{"compound": "reaction AlH3(N(CH3)3)* → AlH2(N(CH3)3)* + H* on Al-terminated Al3Ta(110) precovered with 3.6 N(CH3)2 per nm²", "system": "simulation cell of 1.4 nm² in the surface plane", "method": "harmonic transition-state theory on optB88-vdW//rev-vdW-DF2", "remark": "the same calculation in rev-vdW-DF2 missed its lab check on clean surfaces' barriers; the layer rearranges into a higher form than its reference, and a lower one may exist; any barrier to entering the layer is left out; only an estimate, as no saddle converged; may be too fast, as any rise to the separated fragments isn't counted", "log10 of the reaction probability per collision from the gas (300 °C, if the layer doesn't block it)": -1.0}